DFT results

* monoclinic Li2Pb3Se4 (No. 12): r²SCAN+rVV10 shifted to the HSE06 gap computed onset above band gap 0.13 eV, onset of direct absorption at 10 per μm 2.04 eV, direct absorption at 589 nm 11 per μm, efficiency of an ideal solar cell 0.5 μm thick by direct absorption 27.6 %
* triclinic Cl6CoCuTl (No. 1): r²SCAN+U+rVV10 volume 24 Å³/atom
* tetragonal Al2LaO7Sr2 (No. 139): r²SCAN interband ε2 (0.5 eV) 14, interband ε2 (0.75 eV) 6.0, interband ε2 (1 eV) 2.0, interband ε2 (1.25 eV) 1.3, interband ε2 (1.5 eV) 0.67, interband ε2 (2 eV) 0.60
* trigonal AsCaMg2Sb (No. 156): r²SCAN+rVV10 nearest neighbours (Mg–As) 2.70 Å, nearest neighbours (Mg–Sb) 2.78 Å, nearest neighbours (Ca–As) 3.13 Å
* Y3PdPtAgIn3 (P-6): r²SCAN elastic constant (C11) 150 GPa, elastic constant (C12) 56.2 GPa, elastic constant (C13) 77.2 GPa, elastic constant (C33) 109 GPa, elastic constant (C44) 53.7 GPa
* L21 Ag2InTm: r²SCAN elastic constant (C11) 105 GPa, elastic constant (C12) 83.4 GPa, elastic constant (C44) 51.9 GPa
* tetragonal CrFePt6 (No. 123): r²SCAN sizes of spin moments (with spin-orbit coupling, Cr) 3.27 μB, sizes of spin moments (with spin-orbit coupling, Fe) 3.52 μB
* La10In3As3 (P-62m): r²SCAN resistivity times mean free path along worst axis 51.3 ×10⁻¹⁶ Ω m², spin polarisation of current 0.0 %